Computed values

Q: What does r²SCAN give for W (Im-3m, No. 229) (in tension along [111], other stresses relaxed)?
A: The length of the most stretched W–W bond at 12.5% tensile strain is 3.085 Å, the length of the most stretched W–W bond at 15% tensile strain is 3.154 Å, the length of the most stretched W–W bond at 17.5% tensile strain is 3.223 Å, the length of the most stretched W–W bond at 20% tensile strain is 3.291 Å, the length of the most stretched W–W bond at 22.5% tensile strain is 3.360 Å and the length of the most stretched W–W bond at 25% tensile strain is 3.428 Å.